Simulation summary

Within DFT-HSE06, polar orthorhombic (Pca21) Hf0.5Zr0.5O2 with La on 6.25% of the cation sites and Cl on 3.12% of the anion sites (stress-free, one quasi-random Hf15Zr15La2O62Cl2 cell, single domain, axis 1 the long one and 3 along the polarization as counted from fluorite) (remark: not checked against measurements) is found to have a stiffness matrix element C44 of 79 GPa, a stiffness matrix element C55 of 78 GPa and a stiffness matrix element C66 of 114 GPa. La/W co-substituted Pca2₁ HfO2 (La on 6.25% of cation sites, W on 3.12% of cation sites) (mechanically free, single Hf29La2WO64 SQS, monodomain, long axis as 1, polarization as 3, sign of P taken from the fluorite reference) was studied in DFT-HSE06 (remark: not checked against measurements), where its stiffness matrix element C44 equals 91 GPa, its stiffness matrix element C55 equals 74 GPa and its stiffness matrix element C66 equals 116 GPa. Mg/Ta co-substituted Pca2₁ ZrO2 (Mg on 6.25% of cation sites, Ta on 12.5% of cation sites) (mechanically free, single Zr26Ta4Mg2O64 SQS, monodomain, long axis as 1, polarization as 3, sign of P taken from the fluorite reference) was studied in r2SCAN+rVV10 (remark: not checked against measurements), where its stiffness matrix element C44 equals 82 GPa, its stiffness matrix element C55 equals 81 GPa and its stiffness matrix element C66 equals 118 GPa. polar o-ZrO2 with 6.25% of the cations replaced by Ca and 3.12% of the O sites left vacant as compensation (Zr30Ca2O62 SQS (one configuration), (001) film, in-plane strain 0% biaxial, single domain, long axis labelled 1, polarization axis labelled 3 with its sense taken from the fluorite parent) was studied in DFT-r2SCAN (remark: not checked against measurements; the polar phase is strongly distorted), where its stiffness matrix element C44 equals 70 GPa, its stiffness matrix element C55 equals 60 GPa and its stiffness matrix element C66 equals 81 GPa. Within DFT-HSE06, Sr/Ta co-substituted Pca2₁ HfO2 (Sr on 3.12% of cation sites, Ta on 6.25% of cation sites) (mechanically free, single Hf29Ta2SrO64 SQS, monodomain, long axis as 1, polarization as 3, sign of P taken from the fluorite reference) (remark: not checked against measurements) is found to have a stiffness matrix element C44 of 96 GPa, a stiffness matrix element C55 of 87 GPa and a stiffness matrix element C66 of 130 GPa. Within DFT-PBEsol, Hf0.25Zr0.75O2:Ti (Pca2₁, Ti on 3.12% of cation sites) (mechanically free, single Zr24Hf7TiO64 SQS, monodomain, long axis as 1, polarization as 3, sign of P taken from the fluorite reference) (remark: not checked against measurements) is found to have a stiffness matrix element C44 of 82 GPa, a stiffness matrix element C55 of 82 GPa and a stiffness matrix element C66 of 121 GPa. Pca2_1 ZrO2:Sr with 3.12% Sr on the cation sublattice and 1.56% compensating plus 3.12% uncompensated V_O on the O sublattice (mechanically free, single Zr31SrO61 SQS, monodomain, long axis as 1, polarization as 3, sign of P taken from the fluorite reference) was studied in DFT-r2SCAN (remark: not checked against measurements), where its stiffness matrix element C44 equals 79 GPa, its stiffness matrix element C55 equals 72 GPa and its stiffness matrix element C66 equals 102 GPa. polar orthorhombic (Pca21) ZrO2 with Sr on 3.12% of the cation sites and Nb on 6.25% of the cation sites (stress-free, one quasi-random Zr29Nb2SrO64 cell, single domain, axis 1 the long one and 3 along the polarization as counted from fluorite) was studied in DFT-PBEsol (remark: not checked against measurements), where its stiffness matrix element C44 equals 78 GPa, its stiffness matrix element C55 equals 80 GPa and its stiffness matrix element C66 equals 115 GPa. cation–anion codoped Pca2₁ HfO2 (La on 12.5% of cation sites, F on 6.25% of anion sites) (mechanically free, single Hf28La4O60F4 SQS, monodomain, long axis as 1, polarization as 3, sign of P taken from the fluorite reference) was studied in DFT-HSE06 (remark: not checked against measurements), where its stiffness matrix element C44 equals 83 GPa, its stiffness matrix element C55 equals 75 GPa and its stiffness matrix element C66 equals 100 GPa. Within DFT-r2SCAN, polar o-Hf0.75Zr0.25O2 with 12.5% of the cations replaced by Y and 3.12% of the O sites left vacant as compensation (mechanically free, single Hf21Zr7Y4O62 SQS, monodomain, long axis as 1, polarization as 3, sign of P taken from the fluorite reference) (remark: not checked against measurements) is found to have a stiffness matrix element C44 of 77 GPa, a stiffness matrix element C55 of 61 GPa and a stiffness matrix element C66 of 101 GPa. Within DFT (LDA), polar orthorhombic (Pca21) ZrO2 with Sr on 6.25% of the cation sites and Ta on 12.5% of the cation sites (stress-free, one quasi-random Zr26Ta4Sr2O64 cell, single domain, axis 1 the long one and 3 along the polarization as counted from fluorite) (remark: not checked against measurements) is found to have a stiffness matrix element C44 of 77 GPa, a stiffness matrix element C55 of 78 GPa and a stiffness matrix element C66 of 109 GPa.